DFT results

clean GaAs(001)-c(4×4)β, strained by −3.0% in its plane, neutral In atom on Ga's site, 1.20 nm² surface cell by RPBE//r²SCAN+rVV10 (remark: r2SCAN+rVV10 missed its lab check) => segregation energy from the ninth atomic layer to the third atomic layer (negative if favourable) -0.21 eV, segregation energy from the ninth atomic layer to the fifth atomic layer (negative if favourable) -0.05 eV, segregation energy from the ninth atomic layer to the seventh atomic layer (negative if favourable) -0.03 eV